Formula & System & Method & Remark & Result \\
\hline
a-SiO2, surface OH number density = 4.1 per nm² & etch step (*O)3Si(OH) + HF(g) → (*O)3SiF + H2O(g) (HF replacing OH), starting geometry around one Si atom: Si-O bonds of 1.60, 1.63, 1.64 and 1.64 Å, in a cell of 1.45 nm² & transition-state theory on RPBE//r2SCAN+rVV10 & r2SCAN+rVV10 missed its lab check on barriers; one patch of a glass that a learned potential made; one site of one small amorphous model; the surface is metastable, as it has a lower form & common logarithm of the reaction frequency per free site in s⁻¹ at 25 °C, gas supplied at 1 Torr -15.1; common logarithm of the reaction frequency per free site in s⁻¹ at 250 °C, gas supplied at 1 Torr -7.6; common logarithm of the reaction frequency per free site in s⁻¹ at 600 °C, gas supplied at 1 Torr -3.6; log10 of the unimolecular rate constant in s⁻¹ at 25 °C, adsorbed state to transition state -8.9; log10 of the unimolecular rate constant in s⁻¹ at 250 °C, adsorbed state to transition state 0.2 \\
Si(100)-(2×1), with one F on each dimer atom & etch step (*Si)2(*SiF)CF + HF(g) → (*Si)(*SiF)CHF + *SiF (HF breaking the C-Si back bond; C in place of the reacting Si atom), 1.18 nm² cell & transition-state theory on HSE06-D3(BJ)//r2SCAN+rVV10 & r2SCAN+rVV10 missed its lab check on barriers & decadic logarithm of the barrier-crossing frequency per vacant site in s⁻¹ from the gas at 1 Torr and 25 °C -22.6; decadic logarithm of the barrier-crossing frequency per vacant site in s⁻¹ from the gas at 1 Torr and 250 °C -11.6; decadic logarithm of the barrier-crossing frequency per vacant site in s⁻¹ from the gas at 1 Torr and 600 °C -5.7; common logarithm of the rate coefficient in s⁻¹ for crossing the barrier from the adsorbed state at 25 °C -17.4; common logarithm of the rate coefficient in s⁻¹ for crossing the barrier from the adsorbed state at 250 °C -4.6; common logarithm of the rate coefficient in s⁻¹ for crossing the barrier from the adsorbed state at 600 °C 2.3 \\